First-principles data

| compound | space group | system | theory | remark | result |
|---|---|---|---|---|---|
| MnP-type palladium monogermanide | - | -2.4% biaxial strain parallel to (001) | BEEF-vdW | - | density of states within about 0.2 eV of the Fermi level 0.318 states/eV per atom; energy relative to the unstrained cell 8.846 meV/atom; mean in-plane stress, positive in tension -3.371 GPa |
| monoclinic Ti2Mo5 | C2/m, No. 12 | - | PET-OMAD-S (machine-learned potential) | without LO-TO splitting | highest zone-center phonon frequency 285 cm-1 |
| orthorhombic Ca3PSb | Pmmn, No. 59 | - | PET-OMAD-S (machine-learned potential) | - | shear modulus (Hill average) 31.49 GPa; Young's modulus (Hill average) 76.09 GPa; Poisson's ratio (Hill average) 0.208; longitudinal speed of sound in a polycrystal 5.126 km/s; transverse speed of sound in a polycrystal 3.112 km/s; elastic Debye temperature 337.6 K |
| trigonal Rh3CuAl2 | P3m1, No. 156 | - | DFT-PBEsol | - | volume 13 Å³/atom |